| Compound | Space group | Case | Method | Remark | Result |
|---|---|---|---|---|---|
| Gd,Si-codoped t-Hf0.5Zr0.5O2 (P42/nmc) with 12.5% Gd and 6.25% Si on the cation sublattice and 3.12% of O sites vacant for charge compensation | - | stress-free, Hf13Zr13Gd4Si2O62 SQS supercell, one configuration | r²SCAN+rVV10 | the tetragonal cell is distorted, and is tetragonal only on average | density 8.005 g/cm³; effective polar phonon frequency 255 cm-1 |
| solid Sm(C5H4SiMe3)3 (C5H4SiMe3 has SMILES C[Si](C)(C)c1cc[cH-]c1) | - | molecular lattice, primitive orthorhombic, sp. gr. Pbca, Z = 8 | rev-vdW-DF2 | - | density 1.439 g/cm³; shortest lattice constant 8.211 Å; middle lattice constant 21.922 Å; longest lattice constant 28.841 Å |
| solid Zr2(C8H20N2Si)4 (C8H20N2Si has SMILES CC(C)[N-][Si](C)(C)[N-]C(C)C) | - | molecular crystal, space group P21/c, 4 formula units per primitive cell | rev-vdW-DF2 | - | density 1.321 g/cm³; lattice constant along the unique axis 46.560 Å |
| wurtzite ZnO with Co on 8.33% of the cation sites | - | stress-free, one quasi-random Zn44Co4O48 cell | r²SCAN+rVV10 | - | density 5.734 g/cm³ |
| ZrO2:Zn (Pca2₁, 3.12% cation-site substitution, 1.56% of O sites vacant for charge balance) | - | (001) thin film under +2% biaxial strain, one quasirandom Zr31ZnO63 supercell | r²SCAN+rVV10 | - | density 5.803 g/cm³; effective polar phonon frequency 282 cm-1 |
| polar orthorhombic (Pca21) ZrO2 with V on 3.12% of the cation sites and N on 1.56% of the anion sites | - | stress-free, one quasi-random Zr31VO63N cell | r²SCAN+rVV10 | - | density 5.979 g/cm³; effective polar phonon frequency 303 cm-1 |
| scandium trialuminide | #221 | random substitution of scandium by molybdenum, c = 2.9/100 per lattice site, or 12% relative to Sc sites only | PBEsol | - | density 3.29 g/cm³; volume change from the perfect crystal with as many sites (uncertain by 0.5 points or more) -1.9 % |
| aluminum and vanadium co-doped ZrO2, monoclinic P21/c polymorph, 3.12% and 3.12% of cation sites respectively | - | stress-free, Zr30AlVO64 SQS supercell, one configuration | r²SCAN+rVV10 | - | density 5.712 g/cm³; effective polar phonon frequency 343 cm-1 |
| monoclinic (P21/c) Hf0.5Zr0.5O2 with Sr on 6.25% of the cation sites and compensating vacancies on 3.12% of the O sites | - | clamped to the polar phase's (001) plane at +2% biaxial strain, in its own lowest orientation, one quasi-random Hf15Zr15Sr2O62 cell | r²SCAN+rVV10 | - | density 7.683 g/cm³; effective polar phonon frequency 335 cm-1 |
| solid Cr(C13H16)(CO)3 (C13H16 has SMILES C1=CC(Cc2ccccc2)CCC1) | - | P21/c molecular crystal with 4 formula units in the primitive unit cell | rev-vdW-DF2 | - | density 1.502 g/cm³; lattice constant along the unique axis 11.673 Å |
| iridium | #225 | random substitution of iridium by vanadium, c = 2.9/100 per lattice site | PBEsol | - | density 22.2 g/cm³; volume change from the perfect crystal with as many sites (uncertain by 0.5 points or more) -0.3 % |